transition-state theory on optB88-vdW//r2SCAN+rVV10 predicts that the reaction O-H* + ZrCp(NMe2)3 → O-Zr(C5H5)(NMe2)2* + HNMe2 (ZrCp(NMe2)3 = (cyclopentadienyl)tris(dimethylamido)zirconium) at a full inhibitor layer of (dimethylamino)trimethylsilane (bound by SiMe3(NMe2) + H* → SiC3H9* + C2H7N; 2.5 per nm²) on amorphous HfO2 with 6.7 OH per nm² (1.19 nm² cell, gas at 10 Pa) (remark: not checked against measurements; a surface atom is drawn up, over an unknown barrier; an unconfirmed saddle; one patch of a glass that a learned potential made; other bonds change too; with estimated vibrations) has a log10 of the net rate per site in s⁻¹ at 150 °C, ignoring competing reactions of -17.1, a log10 of the net rate per site in s⁻¹ at 250 °C, ignoring competing reactions of -14.9 and a log10 of the net rate per site in s⁻¹ at 350 °C, ignoring competing reactions of -13.4. r2SCAN+rVV10 predicts that tetrakis(ethylmethylamido)hafnium adsorbed on Si-CH₃-terminated amorphous SiO₂ (4.1 groups per nm²) (1.45 nm² cell) (remark: one patch of a glass that a learned potential made; the slab may have a lower form) has a shift in the slab cell's dipole moment caused by adsorption (positive end towards vacuum counted as positive) of -0.08 e Å, a shift in the adsorption energy due to zero-point vibrations of 0.04 eV and an entropy of adsorption in the harmonic approximation at 250 °C and 1 bar of -217 J/(mol K). transition-state theory on r2SCAN+rVV10 gives tricarbonyl(trimethylenemethane)ruthenium adsorbed on a full inhibitor layer of 1-octanethiol (bound by OctSH → C8H17S* + ½ H2; 5.7 per nm²) on bare Ru(0001) surface (1.57 nm² cell, gas at 10 Pa) (remark: not checked against measurements; with estimated vibrations) a log10 of the fractional coverage of physisorbed or chemisorbed intact molecules in equilibrium with the gas at 250 °C, not counting reactions of -11.4. r2SCAN+rVV10 predicts that the reaction Ru(tmm)(CO)3 → Ru(tmm)(CO)2* + CO (Ru(tmm)(CO)3 = tricarbonyl(trimethylenemethane)ruthenium) at a full inhibitor layer of butanethiol (bound by BuSH + OH* → C4H9S* + H2O; 5.7 per nm²), less one molecule per cell, on wurtzite-type CoO(0001) surface with a bridging OH coverage of 5.7 nm⁻² (model of the native oxide of Co) (1.40 nm² cell) has a transition-state Bader charge of the reacting O atom of -1.19 e, a transition-state Bader charge of the reacting Ru atom of 0.92 e and a transition-state Bader charge of the reacting C atom of 1.10 e. transition-state theory on optB88-vdW//r2SCAN+rVV10 gives the reaction Si-H* + MoF6 → Si-F* + MoHF5 on β-Si₃N₄(0001) with Si-H and NH surface densities of 6.0 and 6.0 nm⁻² (1.50 nm² cell, gas at 10 Pa) (remark: r2SCAN+rVV10 missed its lab check on sticking probabilities; includes a rearrangement of the surface; the adsorbed molecule has a nearly broken bond) an Arrhenius activation energy of the surface reaction starting from the adsorbed state at 250 °C of 1.65 eV and a log10 of the forward rate constant from the adsorbed state (s⁻¹) at 250 °C of -4.5. rev-vdW-DF2//r2SCAN+rVV10 gives the reaction [C8H17S]* + MoCl5 → Cl* + [C8H17S]MoCl4 at a full inhibitor layer of 1-octanethiol (bound by OctSH → C8H17S* + ½ H2; 6.1 per nm²) on bare W(110) surface (1.48 nm² cell) (remark: not checked against measurements; other bonds change too) a ΔE_rxn (separated reactants → adsorbed products) of 1.01 eV. r2SCAN+rVV10 gives the reaction ZrCp(NMe2)3 → Zr(C5H5)(NMe2)2* + NMe2* (ZrCp(NMe2)3 = (cyclopentadienyl)tris(dimethylamido)zirconium) on clean TiN(100) surface (1.16 nm² cell) (remark: not checked against measurements) a ΔE_rxn (separated reactants → adsorbed products) of -2.86 eV. r2SCAN+rVV10 predicts that tricarbonyl(trimethylenemethane)ruthenium adsorbed on a full inhibitor layer of 1,3-diisopropylimidazol-2-ylidene (bound by IiPr → IiPr*; 1.3 per nm²), less one molecule per cell, on bare Cu(111) surface (1.48 nm² cell) (remark: not checked against measurements) has a molecular ΔE_ads (negative for binding) of -1.12 eV. ωB97M-V//r2SCAN+rVV10 predicts that tricarbonyl(2,3-dimethylbutadiene)ruthenium adsorbed on (2×1)-reconstructed Si(100) with each dimer capped by one NH₂ and one H (NH₂ groups all on the same side of the row) (1.18 nm² cell) (remark: not checked against measurements) has a molecular ΔE_ads (negative for binding) of -0.66 eV. transition-state theory on ωB97M-V//r2SCAN+rVV10 predicts that the reaction O-H* + HfCp(NMe2)3 → O-Hf(NMe2)3* + CpH (HfCp(NMe2)3 = (cyclopentadienyl)tris(dimethylamido)hafnium) on hydroxylated hexagonal La2O3(0001), with 10.0 OH per nm² (1.20 nm² cell, gas at 10 Pa) (remark: r2SCAN+rVV10 missed its lab check on sticking probabilities; a lower path may exist; includes a rearrangement of the surface; other bonds change too; the slab has a lower form; the surface has many forms, and lower ones may exist; with estimated vibrations) has a log10 of the net rate per site in s⁻¹ at 150 °C, ignoring competing reactions of 2.4, a log10 of the net rate per site in s⁻¹ at 250 °C, ignoring competing reactions of 0.9, a log10 of the net rate per site in s⁻¹ at 350 °C, ignoring competing reactions of -0.2 and a log10 of the net rate per site in s⁻¹ at 450 °C, ignoring competing reactions of -0.9. transition-state theory on optB88-vdW//r2SCAN+rVV10 predicts that the reaction O-H* + ZnEt2 → O-ZnEt* + C2H6 (ZnEt2 = diethylzinc) at a full inhibitor layer of (dimethylamino)trimethylsilane (bound by SiMe3(NMe2) + H* → SiC3H9* + C2H7N; 2.7 per nm²), less one molecule per cell, on a-Al₂O₃ with an OH site density of 7.2 sites/nm² (1.11 nm² cell, gas at 10 Pa) (remark: not checked against measurements; one patch of a glass that a learned potential made; the slab has a lower form; with estimated vibrations) has a log10 of the net rate per site in s⁻¹ at 150 °C, ignoring competing reactions of 4.4, a log10 of the net rate per site in s⁻¹ at 250 °C, ignoring competing reactions of 4.3 and a log10 of the net rate per site in s⁻¹ at 350 °C, ignoring competing reactions of 4.3. rev-vdW-DF2//r2SCAN+rVV10 gives the reaction Ru(EtCp)2 → Ru(EtCp)* + EtCp* (Ru(EtCp)2 = bis(ethylcyclopentadienyl)ruthenium) at a full inhibitor layer of butylphosphonic acid (bound by BuPO3H2 → PC4H10O3* + ½ H2; 5.4 per nm²) on bare Co(0001) surface (1.47 nm² cell) (remark: not checked against measurements; a surface atom is drawn up, over an unknown barrier; the top may be a constrained point on the way into the layer) a transition-state level, with the zero of energy at the separated reactants of 4.68 eV and a transition-state energy difference between the inhibited and uninhibited surfaces (inhibited − uninhibited, each at its best site) of 5.06 eV.